Computed values

Calculations on Cr$_{2}$F$_{7}$ (Imma) with r2SCAN+U yield a total magnetic moment per atom of 0.2 μB per atom.
With r2SCAN+rVV10, we obtain for AuBr$_{3}$ (gold tribromide) (P2$_{1}$/c) a total magnetic moment per atom of 0.0 μB per atom.
With r2SCAN, we obtain for Mg$_{2}$Na$_{2}$O$_{7}$Si$_{2}$ (C2) a total magnetic moment per atom of 0.0 μB per atom.
With r2SCAN, we obtain for CoThN2 (P4/mmm) a total magnetic moment per atom of 0.0 μB per atom.
With r2SCAN, we obtain for IrO$_{4}$Os (I4$_{1}$md) (remark: the magnetic order is undecided) a total magnetic moment per atom of 0.0 μB per atom.
Calculations on CoLi$_{2}$O$_{8}$W$_{2}$ (P-1) with r2SCAN yield a total magnetic moment per atom of 0.0 μB per atom.
Calculations on FeLiO$_{6}$Si$_{2}$ (P-4) with r2SCAN+U yield a total magnetic moment per atom of 0.0 μB per atom.
Calculations on OsSi$_{3}$Th (I4mm) with r2SCAN yield a total magnetic moment per atom of 0.0 μB per atom.
Calculations on LaZn3As3 (P63/mmc) with PBE yield a total magnetic moment per atom of 0.0 μB per atom.
Calculations on BeMgO$_{7}$P$_{2}$ (P1) with HSE06 yield a total magnetic moment per atom of 0.0 μB per atom.
Calculations on NaTiVF6 (P1) with r2SCAN+U yield a total magnetic moment per atom of 0.0 μB per atom.
With rev-vdW-DF2, we obtain for LiP$_{2}$Sn$_{2}$ (R-3m) a total magnetic moment per atom of 0.0 μB per atom.
Calculations on WS$_{2}$ (tungsten disulphide) (P-3m1) with PBE yield a total magnetic moment per atom of 0.0 μB per atom.
Calculations on MgMn$_{3}$Te$_{4}$ (I-42m) with r2SCAN+rVV10 yield a total magnetic moment per atom of 0.0 μB per atom.
With HSE06, we obtain for Ag$_{3}$CsSe$_{2}$ (P-3m1) a total magnetic moment per atom of 0.0 μB per atom.
Calculations on Br$_{2}$Te$_{7}$ (C2/m) with rev-vdW-DF2 yield a total magnetic moment per atom of 0.0 μB per atom.
Calculations on LiTe$_{2}$Y (I-42d) with HSEsol yield a total magnetic moment per atom of 0.0 μB per atom.
Calculations on NaNbF$_{6}$ (sodium hexafluoroniobate) (Fm-3m) with r2SCAN+U yield a total magnetic moment per atom of 0.0 μB per atom.
With r2SCAN, we obtain for ThRhGe (I41md) a total magnetic moment per atom of 0.0 μB per atom.
Calculations on BiCsO$_{3}$ (R-3) with r2SCAN yield a total magnetic moment per atom of 0.0 μB per atom.
With r2SCAN+rVV10, we obtain for calcite-type chromium(III) borate a total magnetic moment per atom of 0.0 μB per atom.
Calculations on AcBa$_{3}$Fe$_{4}$O$_{12}$ (Im-3m) with r2SCAN+U yield a total magnetic moment per atom of 0.8 μB per atom.
With PBE, we obtain for ordered SmSI$_{0.5}$Br$_{0.5}$ (Pc) (remark: 4f moments left out) a total magnetic moment per atom of 0.0 μB per atom.
Calculations on BaP$_{2}$ (C2/c) with r2SCAN+rVV10 yield a total magnetic moment per atom of 0.0 μB per atom.